Task: estimate the HSE06 on r²SCAN geometries result for a Ga atom (neighbours O at 1.81, 1.87, 1.91 and 1.94 Å; nearest metal Ga at 3.11 Å; 2.3 Å from the defect) at interstitial H (charge 0; as H on metal; nearest metals Ga at 2.0 Å, Ga at 2.1 Å, Ga at 2.3 Å, Ga at 2.5 Å and Ga at 3.0 Å) in amorphous Ga-Zn oxide (Ga:Zn = 5:1) (remark: a learned potential made the glass; this method's Ga and In couplings were 30 to 70% too small in two measured radicals; the isotropic part lacks core polarization; this form is never the stable one in HSE06).
Answer: ⁶⁹Ga isotropic hyperfine coupling constant -71.7 MHz, gallium-69 principal hyperfine value of least magnitude -69.2 MHz, intermediate-magnitude principal value of the ⁶⁹Ga hyperfine tensor -71.3 MHz and ⁶⁹Ga hyperfine coupling A_zz (largest-magnitude principal value) -74.6 MHz

Task: estimate the LAK on r²SCAN geometries result for a Ga atom (neighbours O at 1.82, 1.86, 1.86 and 1.96 Å; nearest metal In at 3.01 Å; 2.01 Å from the defect) at an O vacancy (charge +1; the missing O was bonded to 1 In, 1 Ga and 2 Zn; nearest metals In at 1.7 Å, Ga at 2.0 Å, Zn at 2.3 Å, Zn at 2.6 Å and Ga at 3.5 Å) in amorphous InGaZnO4 generated with a cooling rate of 3 K/ps (remark: not checked against measurements; a learned potential made the glass; the isotropic part lacks core polarization; this form is never the stable one in HSE06).
Answer: ⁶⁹Ga isotropic hyperfine coupling constant -44.1 MHz, gallium-69 principal hyperfine value of least magnitude -38.8 MHz, intermediate-magnitude principal value of the ⁶⁹Ga hyperfine tensor -46.7 MHz and ⁶⁹Ga hyperfine coupling A_zz (largest-magnitude principal value) -46.9 MHz

Q: What does DFT (r2SCAN) give for the metal with the most spin at an O vacancy (charge +1) in amorphous multicomponent oxide with In, Ga and Zn cations in a mole ratio of 1:3:6 (remark: not checked against measurements; a learned potential made the glass; this method's Ga and In couplings were 30 to 70% too small in two measured radicals; the isotropic part lacks core polarization; such forms are almost never the stable ones; some sites may ionize in a larger cell)?
A: The isotropic ⁶⁹Ga hyperfine coupling (mean over 24 sites where that is Ga) is 1669 MHz, the isotropic ⁶⁹Ga hyperfine coupling (lowest of 24 sites where that is Ga) is 578 MHz, the isotropic ⁶⁹Ga hyperfine coupling (highest of 24 sites where that is Ga) is 3283 MHz and the scatter (1σ) of the isotropic ⁶⁹Ga hyperfine coupling (over 24 sites where that is Ga) is 794 MHz.

Q: What does DFT (r2SCAN) give for a Ga atom (neighbours O at 1.85, 1.88 and 1.89 Å; nearest metal Ga at 3.04 Å; 1.84 Å from the defect) with the most spin in its sphere at an O vacancy holding one H (charge 0; as H on metal; the missing O was bonded to 2 Ga and 1 Zn; nearest metals Ga at 1.8 Å, Ga at 2.1 Å, Zn at 2.4 Å, Ga at 3.6 Å and Ga at 3.6 Å) in amorphous Ga-Zn oxide (Ga:Zn = 2:1) (remark: not checked against measurements; a learned potential made the glass; it may ionize in a larger cell; this method's Ga and In couplings were 30 to 70% too small in two measured radicals; the isotropic part lacks core polarization; this form is never the stable one in HSE06)?
A: The ⁶⁹Ga isotropic hyperfine coupling constant is 3691 MHz, the gallium-69 principal hyperfine value of least magnitude is 3621 MHz, the intermediate-magnitude principal value of the ⁶⁹Ga hyperfine tensor is 3622 MHz and the ⁶⁹Ga hyperfine coupling A_zz (largest-magnitude principal value) is 3832 MHz.

Task: estimate the HSE06 on r²SCAN geometries result for a Ga atom (neighbours O at 1.83, 1.85, 1.85 and 1.86 Å; nearest metal Zn at 3.05 Å; 4.88 Å from the defect) at an O vacancy (charge +1; the missing O was bonded to 3 Ga; nearest metals Ga at 1.8 Å, Ga at 2.0 Å, Ga at 2.1 Å, Zn at 3.3 Å and Zn at 3.6 Å) in amorphous Ga-Zn oxide (Ga:Zn = 1:1) (remark: not checked against measurements; a learned potential made the glass; this method's Ga and In couplings were 30 to 70% too small in two measured radicals; the isotropic part lacks core polarization; this form is never the stable one in HSE06).
Answer: ⁶⁹Ga isotropic hyperfine coupling constant 48.8 MHz, gallium-69 principal hyperfine value of least magnitude 45.5 MHz, intermediate-magnitude principal value of the ⁶⁹Ga hyperfine tensor 46.1 MHz and ⁶⁹Ga hyperfine coupling A_zz (largest-magnitude principal value) 54.6 MHz

Q: What does DFT (r2SCAN) give for a Ga atom (neighbours O at 1.85, 1.86, 1.86 and 1.91 Å; nearest metal In at 3.12 Å; 4.57 Å from the defect) at an O vacancy (charge +1; the missing O was bonded to 2 In and 2 Zn; nearest metals In at 2.0 Å, Zn at 2.1 Å, Zn at 2.3 Å, In at 2.8 Å and Zn at 3.2 Å) in amorphous multicomponent oxide with In, Ga and Zn cations in a mole ratio of 1:3:2 (remark: not checked against measurements; a learned potential made the glass; this method's Ga and In couplings were 30 to 70% too small in two measured radicals; the isotropic part lacks core polarization; this form is never the stable one in HSE06)?
A: The ⁶⁹Ga isotropic hyperfine coupling constant is 141 MHz, the gallium-69 principal hyperfine value of least magnitude is 136 MHz, the intermediate-magnitude principal value of the ⁶⁹Ga hyperfine tensor is 136 MHz and the ⁶⁹Ga hyperfine coupling A_zz (largest-magnitude principal value) is 152 MHz.

Q: What does LAK on r²SCAN geometries give for a Ga atom (neighbours O at 1.85, 1.85 and 1.89 Å; nearest metal Ga at 2.96 Å; 1.71 Å from the defect) with the most spin in its sphere at an O vacancy (charge +1; the missing O was bonded to 1 In and 2 Ga; nearest metals Ga at 1.7 Å, Ga at 2.2 Å, In at 2.5 Å, Ga at 3.1 Å and Ga at 3.4 Å) in amorphous multicomponent oxide with In, Ga and Zn cations in a mole ratio of 1:4:1 (remark: not checked against measurements; a learned potential made the glass; the isotropic part lacks core polarization; this form is never the stable one in HSE06)?
A: The ⁶⁹Ga isotropic hyperfine coupling constant is 2615 MHz, the gallium-69 principal hyperfine value of least magnitude is 2537 MHz, the intermediate-magnitude principal value of the ⁶⁹Ga hyperfine tensor is 2539 MHz and the ⁶⁹Ga hyperfine coupling A_zz (largest-magnitude principal value) is 2768 MHz.

Q: What does LAK on r²SCAN geometries give for the metal with the most spin at an O vacancy (charge +1) in amorphous In-Ga-Zn oxide (In:Ga:Zn = 1:1:2) (remark: not checked against measurements; a learned potential made the glass; the isotropic part lacks core polarization; such forms are almost never the stable ones; some sites may ionize in a larger cell; some sites aren't minima in HSE06)?
A: The isotropic ⁶⁹Ga hyperfine coupling (mean over 17 sites where that is Ga) is 1364 MHz, the isotropic ⁶⁹Ga hyperfine coupling (lowest of 17 sites where that is Ga) is 760 MHz, the isotropic ⁶⁹Ga hyperfine coupling (highest of 17 sites where that is Ga) is 2077 MHz and the scatter (1σ) of the isotropic ⁶⁹Ga hyperfine coupling (over 17 sites where that is Ga) is 417 MHz.

Task: estimate the DFT (r2SCAN) result for a Ga atom (neighbours O at 1.83, 1.83, 1.91, 2.06 and 2.12 Å; nearest metal Ga at 3.11 Å; 5.07 Å from the defect) at an O vacancy holding one H (charge 0; as H on metal; the missing O was bonded to 3 Ga; nearest metals Ga at 1.6 Å, Ga at 2.0 Å, Ga at 2.1 Å, Ga at 3.3 Å and Ga at 3.4 Å) in amorphous Ga2O3 (remark: not checked against measurements; a learned potential made the glass; this method's Ga and In couplings were 30 to 70% too small in two measured radicals; the isotropic part lacks core polarization; this form is never the stable one in HSE06).
Answer: ⁶⁹Ga isotropic hyperfine coupling constant 85.7 MHz, gallium-69 principal hyperfine value of least magnitude 83.4 MHz, intermediate-magnitude principal value of the ⁶⁹Ga hyperfine tensor 83.7 MHz and ⁶⁹Ga hyperfine coupling A_zz (largest-magnitude principal value) 90.1 MHz

Q: What does HSE06 on r²SCAN geometries give for the metal with the most spin at an O vacancy holding one H (charge 0; with one electron trapped on metals) in amorphous Ga-Zn oxide (Ga:Zn = 1:5) (remark: not checked against measurements; a learned potential made the glass; this method's Ga and In couplings were 30 to 70% too small in two measured radicals; the isotropic part lacks core polarization; such forms are almost never the stable ones; some sites may ionize in a larger cell; some sites aren't minima in HSE06)?
A: The isotropic ⁶⁹Ga hyperfine coupling (mean over 6 sites where that is Ga) is 1660 MHz, the isotropic ⁶⁹Ga hyperfine coupling (lowest of 6 sites where that is Ga) is 1118 MHz, the isotropic ⁶⁹Ga hyperfine coupling (highest of 6 sites where that is Ga) is 2228 MHz and the scatter (1σ) of the isotropic ⁶⁹Ga hyperfine coupling (over 6 sites where that is Ga) is 407 MHz.

Q: What does LAK on r²SCAN geometries give for a Ga atom (neighbours O at 1.88, 1.94, 1.95 and 2.31 Å; nearest metal In at 2.93 Å; 1.95 Å from the defect) with the most spin in its sphere at an O vacancy holding one H (charge 0; as H on metal; the missing O was bonded to 1 In and 2 Ga; nearest metals Ga at 1.9 Å, In at 2.1 Å, Ga at 2.1 Å, Ga at 3.1 Å and Ga at 3.6 Å) in a-InGaO (In:Ga = 1:5) (remark: not checked against measurements; a learned potential made the glass; the isotropic part lacks core polarization; this form is never the stable one in HSE06)?
A: The ⁶⁹Ga isotropic hyperfine coupling constant is 2347 MHz, the gallium-69 principal hyperfine value of least magnitude is 2285 MHz, the intermediate-magnitude principal value of the ⁶⁹Ga hyperfine tensor is 2287 MHz and the ⁶⁹Ga hyperfine coupling A_zz (largest-magnitude principal value) is 2470 MHz.

Q: What does DFT (r2SCAN) give for a Ga atom (neighbours O at 1.86, 1.88 and 1.94 Å; nearest metal Zn at 3.17 Å; 1.72 Å from the defect) with the most spin in its sphere at an O vacancy (charge +1; the missing O was bonded to 2 Ga and 2 Zn; nearest metals Ga at 1.7 Å, Zn at 2.4 Å, Zn at 2.7 Å, Ga at 2.9 Å and Zn at 3.3 Å) in amorphous Ga-Zn oxide (Ga:Zn = 1:2) (remark: not checked against measurements; a learned potential made the glass; it may ionize in a larger cell; this method's Ga and In couplings were 30 to 70% too small in two measured radicals; the isotropic part lacks core polarization; this form is never the stable one in HSE06)?
A: The ⁶⁹Ga isotropic hyperfine coupling constant is 3578 MHz, the gallium-69 principal hyperfine value of least magnitude is 3506 MHz, the intermediate-magnitude principal value of the ⁶⁹Ga hyperfine tensor is 3507 MHz and the ⁶⁹Ga hyperfine coupling A_zz (largest-magnitude principal value) is 3722 MHz.